r2SCAN + SOC run on HfTi2Bi (P4/mmm) finished: orbital contribution to the Ti magnetic moment with spins oriented along the c axis = -0.041 μ_B, orbital magnetic moment of titanium with spins along the a axis = -0.054 μ_B
r2SCAN + SOC run on Ni12IrZn3 (P4/mmm, tetragonal) finished: orbital contribution to the Ir magnetic moment with spins oriented along the c axis = 0.096 μ_B, orbital magnetic moment of iridium with spins along the a axis = 0.131 μ_B
r2SCAN + SOC run on Ni15PdAl4 (P4/mmm, tetragonal) finished: orbital contribution to the Pd magnetic moment with spins oriented along the c axis = 0.029 μ_B
r2SCAN + SOC run on ZrFeRh4Zn2 (P4/mmm) finished: orbital contribution to the Fe magnetic moment with spins oriented along the c axis = 0.058 μ_B, orbital contribution to the Rh magnetic moment with spins oriented along the c axis = 0.020 μ_B, orbital magnetic moment of iron with spins along the a axis = 0.061 μ_B, orbital magnetic moment of rhodium with spins along the a axis = 0.018 μ_B
r2SCAN + SOC run on Sr2Ni17 (R-3m) finished: orbital contribution to the Sr magnetic moment with spins oriented along the c axis = -0.002 μ_B, orbital magnetic moment of strontium with spins along the a axis = -0.002 μ_B
r2SCAN + SOC run on Cs3MnBr5 (I4/mcm, tetragonal) finished: orbital contribution to the Mn magnetic moment with spins oriented along the c axis = 0.013 μ_B, orbital magnetic moment of manganese with spins along the a axis = 0.014 μ_B
r2SCAN + SOC run on TiCoPd (C2/m, monoclinic) finished: orbital moment μ_L of Ti for spins parallel to [0.21 0 1] = -0.007 μ_B, orbital moment μ_L of Co for spins parallel to [0.21 0 1] = 0.056 μ_B, orbital moment μ_L of Pd for spins parallel to [0.21 0 1] = 0.003 μ_B
r2SCAN + SOC run on V2Ni4Pt3 (P-1, triclinic) finished: orbital moment μ_L of V for spins parallel to [−0.76 1 −0.40] = 0.000 μ_B, orbital moment μ_L of V for spins parallel to [0.70 1 0.20] = -0.005 μ_B
r2SCAN + SOC run on KTiS2 (R3m, rhombohedral) finished: orbital contribution to the Ti magnetic moment with spins oriented along the c axis = -0.014 μ_B, orbital magnetic moment of titanium with spins along the a axis = -0.020 μ_B
r2SCAN + SOC run on Sc2VFe3 (P63/mmc, hexagonal) finished: orbital contribution to the Fe magnetic moment with spins oriented along the c axis = 0.048 μ_B, orbital magnetic moment of scandium with spins along the a axis = -0.007 μ_B, orbital magnetic moment of iron with spins along the a axis = 0.043 μ_B
r2SCAN + SOC run on BaZnMnSe3 (Cmcm, orthorhombic) finished: orbital magnetic moment of manganese with spins along the a axis = 0.012 μ_B, Mn orbital moment for magnetization along the b axis = 0.012 μ_B
r2SCAN + SOC run on Y2Fe3Si (P63/mmc) finished: orbital contribution to the Fe magnetic moment with spins oriented along the c axis = 0.055 μ_B, orbital magnetic moment of iron with spins along the a axis = 0.047 μ_B
r2SCAN + SOC run on Fe5Si (P-3m1, trigonal) finished: orbital contribution to the Si magnetic moment with spins oriented along the c axis = -0.002 μ_B, orbital magnetic moment of silicon with spins along the a axis = -0.002 μ_B
r2SCAN + SOC run on TaCoRu2 (P4/mmm, tetragonal) finished: orbital contribution to the Ru magnetic moment with spins oriented along the c axis = 0.004 μ_B, orbital magnetic moment of ruthenium with spins along the a axis = 0.017 μ_B
r2SCAN + SOC run on CaFeO2Cl (C2/m, monoclinic) finished: orbital moment μ_L of Fe for spins parallel to [0.54 1 −0.42] = 0.017 μ_B, orbital moment μ_L of Fe for spins parallel to [−0.13 1 0.15] = 0.017 μ_B
r2SCAN + SOC run on Sc2FeAl (P4/mmm, tetragonal) finished: orbital contribution to the Fe magnetic moment with spins oriented along the c axis = 0.052 μ_B, orbital magnetic moment of iron with spins along the a axis = 0.057 μ_B
r2SCAN + SOC run on Sc2FeRu4RhB2 (P4/mbm, tetragonal) finished: orbital magnetic moment of iron with spins along the a axis = 0.056 μ_B
r2SCAN + SOC run on CoNi4Al5 (P4/mmm, tetragonal) finished: orbital contribution to the Co magnetic moment with spins oriented along the c axis = 0.020 μ_B, orbital magnetic moment of cobalt with spins along the a axis = 0.026 μ_B
r2SCAN + SOC run on WCr2Al (Imm2) finished: orbital magnetic moment of tungsten with spins along the a axis = -0.007 μ_B, W orbital moment for magnetization along the b axis = -0.004 μ_B
r2SCAN + SOC run on TlMnVS3 (Cmcm) finished: orbital moment μ_L of Mn for spins parallel to [−0.24 1 0.02] = 0.009 μ_B, orbital moment μ_L of Mn for spins parallel to [1 0.02 −0.22] = 0.009 μ_B, orbital moment μ_L of V for spins parallel to [1 0.02 −0.22] = -0.028 μ_B
r2SCAN + SOC run on Fe2Pd8Bi (C2/m, monoclinic) finished: Fe orbital moment for magnetization along the b axis = 0.049 μ_B, Fe orbital moment for magnetization along [1 0 −4] = 0.053 μ_B
r2SCAN + SOC run on MoFeIr6 (P4/mmm, tetragonal) finished: orbital magnetic moment of molybdenum with spins along the a axis = 0.015 μ_B, orbital contribution to the Fe magnetic moment with spins oriented along the c axis = 0.091 μ_B
r2SCAN + SOC run on CaLa12Co6 (Im-3, cubic) finished: Ca orbital moment for magnetization along the b axis = 0.002 μ_B, orbital magnetic moment of calcium with spins along the a axis = 0.002 μ_B
r2SCAN + SOC run on CrPd9Cu2 (P4/mmm, tetragonal) finished: orbital contribution to the Cr magnetic moment with spins oriented along the c axis = 0.011 μ_B, orbital magnetic moment of chromium with spins along the a axis = 0.024 μ_B
r2SCAN + SOC run on MnSbSe4 (P2/m) finished: orbital moment μ_L of Mn for spins parallel to [0.61 0 1] = 0.025 μ_B, Mn orbital moment for magnetization along [2 0 −1] = 0.036 μ_B
r2SCAN + SOC run on Sr2InRuO6 (C2/m, monoclinic) finished: orbital moment μ_L of Ru for spins parallel to [−0.03 1 0.15] = -0.021 μ_B, orbital moment μ_L of Ru for spins parallel to [0.78 0.01 1] = -0.019 μ_B
r2SCAN + SOC run on MnHfSnO6 (P42nm, tetragonal) finished: orbital contribution to the Mn magnetic moment with spins oriented along the c axis = -0.016 μ_B
r2SCAN + SOC run on FeAu8 (I4/mmm, tetragonal) finished: orbital moment μ_L of Fe for spins parallel to [0 0.54 1] = 0.006 μ_B, orbital moment μ_L of Fe for spins parallel to [0 −0.38 1] = -0.006 μ_B
r2SCAN + SOC run on TiFeGa (P-62m) finished: orbital contribution to the Ti magnetic moment with spins oriented along the c axis = -0.012 μ_B
r2SCAN + SOC run on K3MnH5 (I4/mcm) finished: orbital contribution to the Mn magnetic moment with spins oriented along the c axis = 0.002 μ_B, orbital magnetic moment of manganese with spins along the a axis = 0.003 μ_B
r2SCAN + SOC run on CoNi2CuN (P4/mmm, tetragonal) finished: orbital magnetic moment of cobalt with spins along the a axis = 0.037 μ_B
r2SCAN + SOC run on Cr2FeIr (Pmmm, orthorhombic) finished: orbital magnetic moment of iridium with spins along the a axis = 0.027 μ_B, orbital contribution to the Fe magnetic moment with spins oriented along the c axis = 0.101 μ_B, orbital contribution to the Ir magnetic moment with spins oriented along the c axis = 0.000 μ_B